Calculated properties

DFT-r2SCAN predicts that orthorhombic Cr₅Rh₆Ga in Immm has a DOS at the Fermi level of 0.77 per eV per atom.

DFT-r2SCAN gives LiDyGe in P-62m a DOS at the Fermi level of 0.039 per eV per atom.